## Mg2Si [P63/mmc]
r²SCAN results
net magnetization: 0.0 μ_B/atom

## trigonal BaSiTeO₆ [P312]
r²SCAN results
net magnetization: 0.0 μ_B/atom

## orthorhombic platinum diiodide (PtI₂) [Pnma]
r2SCAN+rVV10 results
net magnetization: 0.0 μ_B/atom

## rhombohedral RhBe₃Zn₂ [R-3m]
r²SCAN results
net magnetization: 0.0 μ_B/atom

## zinc-blende aluminum antimonide
r²SCAN results
net magnetization: 0.0 μ_B/atom

## orthorhombic SrPdAg₄ [Cmmm]
r²SCAN results
net magnetization: 0.0 μ_B/atom

## monoclinic Rb₅Sb₄ [C2/m]
r2SCAN+rVV10 results
net magnetization: 0.0 μ_B/atom

## trigonal ZrSeS [P3m1]
r2SCAN+D4 results
net magnetization: 0.0 μ_B/atom

## monoclinic V₅Pt [C2/m]
r²SCAN results
net magnetization: 0.0 μ_B/atom

## orthorhombic NaCaSbTe₃ [Imm2]
r²SCAN results
net magnetization: 0.0 μ_B/atom

## trigonal K₂NaH₃ [P-3m1]
r2SCAN+rVV10 results
net magnetization: 0.0 μ_B/atom

## TiTa2Re [Fm-3m]
r²SCAN results
net magnetization: 0.0 μ_B/atom

## ZrReSi [P-62m]
r²SCAN results
net magnetization: 0.0 μ_B/atom

## hexagonal Th₂In [P6₃/mmc]
r²SCAN results
remark: the magnetic order is undecided
net magnetization: 0.1 μ_B/atom

## tetragonal Ni₂Zn₂Al [I4/mmm]
BEEF-vdW results
net magnetization: 0.0 μ_B/atom

## tetragonal Nb₃Te₂ [I4/mmm]
r2SCAN+rVV10 results
net magnetization: 0.0 μ_B/atom